First-principles data

| Formula | Space group | Functional | Energy of formation [eV/atom] |
|---|---|---|---|
| Na2CuInP2 | P-4m2 | PET-OMAD-S (machine-learned potential) | -0.3 |
| GeVCSn | P-4m2 | DFT (LDA) | 0.6 |
| Ti3GeO8 | Cm | DFT (PBEsol) | -2.8 |
| beta-tritin tetranitride | - | DFT (PBE) | 0.4 |